Simulation summary

formula, space group, theory, result
CaLaAsSe, "R3m, No. 160", DFT-HSE06, theoretical E_g^dir 1.79 eV; theoretical band gap with SOC 1.20 eV
Na4MnGe2Se6, "C2, No. 5", DFT-r2SCAN, valence-band separation E_v1 − E_v2 within the VBM spin channel 0.03 eV
ZnMoN2, "P6_3mc, No. 186", DFT-r2SCAN, average Bader charge of Zn 1.07 e; average Bader charge of Mo 1.73 e; average Bader charge of N -1.40 e
Ni4Sb, "Imma, No. 74", DFT-r2SCAN, mean Ni Bader volume 11.2 Å3; mean Sb Bader volume 16.7 Å3
Zr3N2, "P-3m1, No. 164", DFT-r2SCAN, density of states at the Fermi level 0.50 per eV per atom
Cr3AlC2, P63/mmc, DFT-r2SCAN, saturation magnetization 0.42 T; spin polarization at E_F -8 %
Ca2Ag3In5, "Cmc2_1, No. 36", DFT-r2SCAN, ħω_p 3.83 eV; RMS Fermi velocity 6.04 ×10⁵ m/s; ρ_0λ product 21.7 ×10⁻¹⁶ Ω m²; smallest intraband plasma frequency 2.58 eV; plasma frequency along the direction where it is highest 4.71 eV; best-axis ρλ 15.2 ×10⁻¹⁶ Ω m²
MnRuPt6, "C2/m, No. 12", DFT-r2SCAN, Mn 3d contribution to N(E_F) in states per eV per Mn atom 0.33; Ru 4d contribution to N(E_F) in states per eV per Ru atom 1.20; Pt 5d contribution to N(E_F) in states per eV per Pt atom 0.97
Tl6I3ClF2, "C2/m, No. 12", r²SCAN+rVV10, principal EFG component V_zz at the Cl site -2.73 ×10²¹ V/m²; η_Q(Cl) 0.01; magnitude of e²qQ/h at the Cl site 5.39 MHz; highest ν_NQR(Cl) 2.69 MHz; principal EFG component V_zz at the F site -0.75 ×10²¹ V/m²; η_Q(F) 0.24
La7Sn, "Fm-3m, No. 225", DFT-r2SCAN, density of states at the Fermi level 1.22 per eV per atom
Sr3Sn2Si2, Immm, DFT-r2SCAN, heat of formation -0.55 eV per atom
AgZn4Ga3, C2/m, DFT-r2SCAN, real relative permittivity (n² − k²) at 633 nm -31; ε″(633 nm) 27